{"compound": "L12 CrPt3", "space_group": "Pm-3m, No. 221", "system": "point defect In(Cr), substituted fraction x = 1/8", "method": "hybrid DFT (HSE06)", "density of states within about 0.4 eV of the Fermi level [states/eV per atom]": 0.727, "spin polarisation near the Fermi level [%]": 29.95, "largest spin moment on one atom [μB]": 3.482}
{"compound": "orthorhombic Ga4 S1 Sb2 Sn1", "space_group": "Fmm2, No. 42", "method": "DFT-PBEsol", "bulk modulus [GPa]": 48}